Calculated properties

| crystal | symmetry | case | method | result |
|---|---|---|---|---|
| BS | Fmm2 | - | r2SCAN+D4 | atomic volume 13.9 Å^3/atom |
| Bi2CuS3F | P2_1/m, #11 | under uniaxial strain of +2% in the [010] direction, other dimensions fixed | PBEsol | elastic strain energy 1.000 meV atom⁻¹; longitudinal stress in uniaxial tension (+) or compression (−) 1.048 GPa |
| Sn2Si5C4Ge3 | R3m | at 0.5 GPa | rev-vdW-DF2 | atomic volume 16.5 Å^3/atom |
| Pd3TaSi5 | Imm2, #44 | - | AM05 | DOS within ~0.2 eV of EF 0.473 states/eV per atom |